Calculated properties

PBE+D3(BJ) predicts that ordered AlSe0.75S0.25 (space group P3m1, no. 156) (in the unit cell of Ga4Se3S) has a lowest optical phonon at the zone centre (negative if imaginary) of 26.70 cm⁻¹.